a-GeSe, reaction Ge-Ge + H2S → Ge-SH + H-Ge of one molecule with one Ge-Ge bond, at one 2.6 Å bond picked for a low transition state, with the attacked Ge bonded to 2 Se and 1 Ge, and the leaving Ge to 2 Se and 2 Ge at angles of 103°, 110° and 127° to the bond, in the product; r²SCAN+rVV10 (remark: a learned potential made the glass; other bonds change too); interatomic distance between the attacked and leaving germanium atoms 3.20 angstrom; separation between the Ge under attack and the incoming molecule's S 2.34 angstrom; d(S_molecule–H_transferred) 2.94 angstrom; separation between the departing germanium and the hydrogen being transferred 1.54 angstrom